Ga$_{2}$MoO$_{6}$ [P4$_{2}$/mnm] / r²SCAN+U+rVV10 / shear modulus 105 GPa / Young's modulus 272 GPa
(10-12) Nowotny phase Nb$_{5}$Si$_{3}$N surface / r²SCAN / surface energy 2.32 J/m2